Task: estimate the r²SCAN result for Zn-doped Σ11 (113)[1-10] symmetric tilt grain boundary in bcc Mo (one solute per 0.99 nm² of GB, occupying the most loosely packed Mo site) (remark: this method missed its lab check).
Answer: ΔE<sub>seg</sub> (bulk Mo substitutional reference, negative = exothermic segregation) -0.41 eV

Task: estimate the PBEsol on r²SCAN geometries result for vacancy-mediated migration of Si in ZrB<sub>2</sub> (P6/mmm, no. 191) (substitutional on the Zr site, paired with V_Zr) (remark: the same calculation in r2SCAN missed its lab check; may not be converged with the cell's size).
Answer: extrinsic diffusion activation energy (fixed vacancy concentration) 3.63 eV

Task: estimate the HSE result for Na<sub>Zr</sub> in ZrO<sub>2</sub> (Pca2<sub>1</sub>, no. 29).
Answer: Δr(Na) from the lattice site, q = +1 0.24 Å

Q: What does HSE06 on r²SCAN geometries give for an O atom (bonded to 3 In and 1 Ga; to 2 In and 1 Ga without the defect; 3.33 Å from the defect) at interstitial H (charge -1; as a hydroxyl; nearest metals In at 2.7 Å, In at 2.9 Å, Ga at 3.1 Å, Ga at 3.2 Å and In at 3.2 Å) in a-In–Ga–Zn–O with cation ratio In:Ga:Zn = 1:2:1 (remark: such values missed their lab check; a learned potential made the glass; metals trap two of the electrons, and in HSE06 such forms are almost never as stable as charge +1; includes a lasting rearrangement of the glass)?
A: The ¹⁷O quadrupolar coupling constant C_Q is 2.65 MHz.